r²SCAN gives Ti₃Mn₄Si₄ (No. 71) a states at the Fermi level of 0.38 per eV per atom.
r²SCAN gives Ta₄Nb₃Ru (No. 123) a states at the Fermi level of 0.93 per eV per atom.
r²SCAN gives CaRh₂ (No. 194) a states at the Fermi level of 0.62 per eV per atom.
r²SCAN gives YNi₂Ga₃ (No. 63) a states at the Fermi level of 0.45 per eV per atom.
r²SCAN predicts that TiIr₂Al₈ (No. 71) has a states at the Fermi level of 0.26 per eV per atom.
r²SCAN gives Sc₂Re₃Al (No. 194) a states at the Fermi level of 0.62 per eV per atom.
r2SCAN+rVV10 gives BiScSe (No. 129) a states at the Fermi level of 0.46 per eV per atom.
r²SCAN gives TaNb₁₄W (No. 65) a states at the Fermi level of 1.28 per eV per atom.